hexagonal KPb$_{4}$(AsO$_{4}$)$_{3}$ [No. 173] was studied in G0W0 with spin-orbit coupling, where its calculated bandgap equals 5.22 eV.
Ni(NO3)2 [I41/a] was studied in r²SCAN+U+rVV10, where its density ρ equals 2.61 g/cm^3 and its E$_{hull}$ (compound itself excluded from the hull) equals 66 meV per atom.
orthorhombic NiCrO$_{4}$ (nickel(II) chromate) [No. 63] was studied in r²SCAN+U, where its net magnetization equals 0.00 μ_B/atom.
orthorhombic ScH$_{2}$Br [No. 29] was studied in r²SCAN, where its density ρ equals 3.29 g/cm^3, its E$_{hull}$ (compound itself excluded from the hull) equals 44 meV per atom and its E$_{coh}$ per atom equals 3.52 eV atom⁻¹.
Within r²SCAN, triclinic PbTi$_{14}$Sn$_{4}$TcO$_{40}$ [No. 2] is found to have a volume of 11.0 A^3/atom.
Within r²SCAN, Cs2LiGe3Sb [P213] is found to have a volume of 33.8 A^3/atom.
Within r²SCAN, rhombohedral CoPt$_{3}$As$_{8}$ [No. 148] is found to have a volume of 17.4 A^3/atom.
Within r²SCAN, orthorhombic PmAlO$_{3}$ [No. 62] (remark: 4f moments left out) is found to have a net magnetization of 0.00 μ_B/atom.
The (111) surface of Cu6Ga6Te5Se7 [P1] was studied in r²SCAN+rVV10, where its surface energy equals 0.57 J/m².
orthorhombic Hf$_{2}$CuGaGe$_{2}$ [No. 71] was studied in r²SCAN, where its volume equals 16.6 A^3/atom.
rhombohedral Ag$_{2}$MnCrSe$_{4}$ [No. 160] was studied in r²SCAN+rVV10 (remark: the magnetic order is undecided), where its largest site-resolved magnetic moment equals 3.93 Bohr magnetons, its spontaneous magnetization equals 0.48 T, its magnitude of the spin polarization at the Fermi level equals 100 % and its energy of the lowest non-ferromagnetic order relative to the ferromagnetic state equals 1 meV per magnetic atom.
Within r²SCAN, trigonal Ti$_{12}$Ta$_{8}$PdPt$_{2}$Au$_{9}$C$_{16}$ [No. 164] is found to have a shear modulus of 100 GPa and a Young's modulus of 260 GPa.
Within r²SCAN, a (0001) slab of hexagonal Ta$_{2}$O$_{5}$ (tantalum(V) oxide) [No. 191] is found to have a surface energy of 0.72 J/m².
Within B3LYP, triclinic MgCd$_{11}$Zn$_{11}$BeO$_{24}$ [No. 1] is found to have a ΔE$_{f}$ of -1.48 eV atom⁻¹.
Within r²SCAN, a (1 1 6) slab of tetragonal CaMnPt$_{6}$Al$_{2}$ [No. 139] is found to have a surface energy of 1.40 J/m².
Ir5Be3Si2 [P212121] was studied in r²SCAN, where its net magnetization equals 0.00 μ_B/atom.